With MACE-MPA-0 (machine-learned potential), we obtain for the V_As[0] defect (site 1 of 2) in Ga3PAsSb (No. 156) (36-atom supercell, referenced to the pure elements) an E_f of 2.53 eV.
Calculations on a neutral Pb vacancy (site 2 of 4) in Pb7SeTe6 (I4/mmm) (28-atom cell) with DFT-r2SCAN yield a mean outward relaxation of the nearest neighbours around the defect of 0.005 Å and a largest displacement of a host atom of 0.925 Å.
Calculations on a neutral S-on-Se antisite (site 7 of 7) in V2Pt2SSe7 (Pm) (24-atom cell) with HSE12 yield a total spin magnetic moment of the cell of 4 Bohr magnetons and a largest single-site spin moment (m_max) of 1.361 Bohr magnetons.
Calculations on the (100) surface of YCu2Zn (Pnma) (6.8 Å film) with r²SCAN+SOC yield an E_surf of 1.48 J/m^2.
Calculations on the (001) surface of Ti2Ga (Cmcm) (9.1 Å film) with DFT-r2SCAN yield a work function of 4.35 eV.
Calculations on CoNi3 (Imm2) with DFT-PBEsol yield a ΔHf of 0.02 eV/atom.
Calculations on the Li_i[0] defect in CrPSe4 (No. 2) (36-atom supercell, referenced to the pure elements) with rVV10 yield an E_f of -1.19 eV.
Calculations on a neutral Ti vacancy in TiGeO4 (I41md) (48-atom cell, from the pure elements) with WC (remark: doubtful: it includes the strain energy of another functional's geometry) yield an E_f of 15.24 eV.
Calculations on ordered Hg0.8Zn0.2S(100) (No. 119) (6.1 Å thick film) with DFT-r2SCAN yield an EA of 4.45 eV.
Calculations on Pb4SSe2Te(11-20) (No. 160) (8.7 Å thick film) with DFT-r2SCAN yield a calculated direct band gap of 1.542 eV.
With DFT-r2SCAN, we obtain for the Sn_In defect in In2Hg2Sr (No. 139) (1 of 10 replaced) a ΔE_sub of 0.22 eV.
With r²SCAN+rVV10, we obtain for the Pb_Cu defect in CuKS (No. 62) (1 of 8 replaced) a total spin magnetic moment of the cell of 1 Bohr magnetons and a largest single-site spin moment (m_max) of 0.180 Bohr magnetons.
With DFT-HSE06, we obtain for the V_Pd[0] defect (4-fold site) in ZnPd3O6 (No. 65) (40 atoms per supercell) a calculated energy separation between the highest filled and lowest empty states of 0.557 eV, a total spin magnetic moment of the cell of 2 Bohr magnetons and a largest single-site spin moment (m_max) of 0.472 Bohr magnetons.
Calculations on the Ta_Ca defect (next to 3 Ga, 7 In and 3 Pt) in GaIn3Pt2Ca2 (No. 8) (1 of 8 replaced) with rMS-RPBEl (remark: doubtful: it includes the strain energy of another functional's geometry) yield a ΔE_sub of 2.85 eV.
With r²SCAN+rVV10, we obtain for Cd3S2Te(10-10) (No. 186) (7.4 Å thick film) an EA of 4.12 eV.
Calculations on In substituting for Y in YSc4O (Cmcm) (1 in 4) with BEEF-vdW yield an average DOS within approximately ±0.4 eV of the Fermi level of 1.149 states/eV per atom.